We ran PBE+D3(BJ) on SnMoS4 in P-6m2 (at 0.5 GPa) and found that its lattice constant a is 3.363 angstrom, its cell length c is 11.79 angstrom, its mass per unit volume is 4.933 g/cc, its average nearest-neighbour interatomic distance is 2.499 angstrom and its mean distance between the tin site and the 6 closest atoms is 2.545 angstrom. When La1 O6 Ru2 Sb1 in R32, rhombohedral is calculated with DFT (PBEsol), the net magnetic moment μ is 0.19 μ_B/atom. We ran DFT (r2SCAN) on zinc-blende BP in F-43m and found that its electron effective mass is 0.30 m₀. Experiment gives BP (F-43m) an electron mass of 0.67 m_e (zincblende, 300 K). We ran TPSS on La2PdCuSi4 in Amm2 and found that its density of states N(E) averaged over approximately E_F ± 0.2 eV is 0.432 states/eV per atom. When Bi1 Ge1 Sb3 Te7 in P3m1, trigonal is calculated with PET-OMat-S (machine-learned potential) (remark: doubtful: it includes the strain energy of another functional's geometry), the formation energy is -0.14 eV per atom. We ran DFT (PBE) on N8 Si1 Ti5 in F-43m, cubic and found that its lowest Γ-point phonon frequency excluding acoustic modes (imaginary reported as negative) is -226.0 1/cm. When a two-dimensional crystal of In4 S1 Se1 Te2 (+1.5% uniaxial strain along a shortest lattice vector) is calculated with HSE06@PBE, the calculated lowest direct band-gap energy E_dir is 1.533 eV. When Ca1 Cu4 Lu2 Zr1 in R-3m, rhombohedral (+0.75% uniaxial strain along [0001]) is calculated with DFT (PBEsol), the density of states N(E) averaged over approximately E_F ± 0.2 eV is 0.761 states/eV per atom. We ran DFT (PBEsol) on Al3 As1 N1 Sb1 in P3m1, trigonal (remark: without LO-TO splitting) and found that its top zone-centre optical mode is 655 1/cm. We ran rSCAN on As2 La1 Li1 V1 in Pmmm, orthorhombic (+1.2% biaxial strain in the (100) plane) and found that its net magnetic moment μ is 0.49 μ_B/atom. We ran DFT (PBE) on InYAlN3 in Cm and found that its mass per unit volume is 5.148 g/cc, its average nearest-neighbour interatomic distance is 2.037 angstrom, its lattice constant a is 12.59 angstrom, its unit-cell edge length b is 3.491 angstrom, its cell length c is 8.142 angstrom and its lattice parameter β (conventional cell) is 100.5 degrees. When C1 Lu1 Re2 Si1 in Cmcm, orthorhombic (on the lattice of LaRe2SiC) is calculated with r2SCAN+rVV10, the calculated band-gap energy is 0.00 eV. We ran DFT (LDA) on Al1 Ga1 O6 Sc2 in R3, rhombohedral and found that its formation energy is -3.30 eV per atom. We ran DFT (PBEsol) on Cu4 Nb1 Ti1 in Amm2, orthorhombic (+0.5% biaxial strain in the (001) plane) and found that its V/N is 13.3 Å3/atom. When Fe2PdNi in P4/mmm is calculated with EAM (force field) (remark: without LO-TO splitting), the top zone-centre optical mode is 257 1/cm. We ran DFT (PBE) on ZrNbP in Pnma and found that its density of states N(E) averaged over approximately E_F ± 0.4 eV is 0.428 states/eV per atom. When tetragonal PbTiO3 (-1.2% uniaxial strain along [100]) is calculated with HSEsol, the calculated band-gap energy is 3.14 eV. We ran DFT (LDA) on Mn6 Sn6 Zr1 in P6/mmm, hexagonal and found that its net magnetic moment μ is 1.02 μ_B/atom. When Mg4 O8 Sn1 Zr1 in P2/m, monoclinic (+3% biaxial strain in the (001) plane) is calculated with DFT (PBEsol) (remark: doubtful), the orientationally averaged effective hole mass (harmonic average) is 1.244 m₀. When WC-type WN (-1% biaxial strain in the (11-20) plane) is calculated with DFT (PBEsol), the lattice strain perpendicular to the (11-20) planes is 0.759 %. We ran DFT (PBE) on a two-dimensional crystal of Ni1 O1 (-1% biaxial strain in its plane) and found that its calculated band-gap energy is 0.00 eV. When CoPtNi2Si4 in Pm (-1% uniaxial strain along [001]) is calculated with DFT (r2SCAN), the lattice constant a is 5.179 angstrom, the unit-cell edge length b is 3.389 angstrom, the cell length c is 5.728 angstrom, the mass per unit volume is 7.990 g/cc, the average nearest-neighbour interatomic distance is 2.292 angstrom and the minimum first-shell distance around Ni is 2.235 angstrom. We ran SevenNet-l3i5 (machine-learned potential) on Cd1 Cu2 O4 Sn1 in P-3m1, trigonal and found that its formation energy is -0.79 eV per atom. When La1 Os3 Si2 in P6/mmm, hexagonal is calculated with LAK (remark: doubtful: it includes the strain energy of another functional's geometry), the formation energy is -0.44 eV per atom.